Within r2SCAN, a neutral Al-site vacancy (v_Al) in tetragonal Al2Co9V (P4/mmm) (48-atom cell) (remark: doubtful) is found to have a mean outward shift of the defect site's first shell of neighbours of -0.055 Å and a largest shift of a host atom of 0.059 Å.
A neutral Na-site vacancy (V_Na) (site 2 of 2) in monoclinic YNaO2 (C2/c) (32-atom cell) was studied in PBEsol, where its mean outward shift of the defect site's first shell of neighbours equals 0.087 Å and its largest shift of a host atom equals 0.117 Å.
A neutral Au-site vacancy (V_Au) (site 3 of 7) in orthorhombic Au13Pd3 (Amm2) (32-atom cell) was studied in r2SCAN, where its mean outward shift of the defect site's first shell of neighbours equals -0.054 Å and its largest shift of a host atom equals 0.133 Å.
Within r2SCAN, a neutral Cs-site vacancy (V_Cs) in cubic RhKCs2F6 (Fm-3m) (40-atom cell) is found to have a mean outward shift of the defect site's first shell of neighbours of 0.134 Å and a largest shift of a host atom of 0.176 Å.
A neutral Ti vacancy in CoTi2Si2 (P4/mbm) (30-atom cell) was studied in r2SCAN, where its mean outward shift of the defect site's first shell of neighbours equals -0.023 Å and its largest shift of a host atom equals 0.243 Å.
Within r2SCAN, a neutral Ti-site vacancy (V_Ti) (next to 6 Mo, 6 Nb and 2 Ti) in monoclinic Mo2Nb5Ti5 (C2/m) (36-atom cell) is found to have a mean outward shift of the defect site's first shell of neighbours of -0.027 Å and a largest shift of a host atom of 0.186 Å.
Within r2SCAN, a neutral Sc-site vacancy (V_Sc) (5-fold site) in tetragonal Sc5Se4 (I4/m) (27-atom cell) is found to have a mean outward shift of the defect site's first shell of neighbours of 0.035 Å and a largest shift of a host atom of 0.095 Å.
Within PBEsol, neutral palladium on the uranium site in UPd2Al3 (P6/mmm) (calculated in a cell of 36 atoms) (remark: not the ground state) is found to have a mean outward shift of the defect site's first shell of neighbours of -0.023 Å and a largest shift of a host atom of 0.119 Å.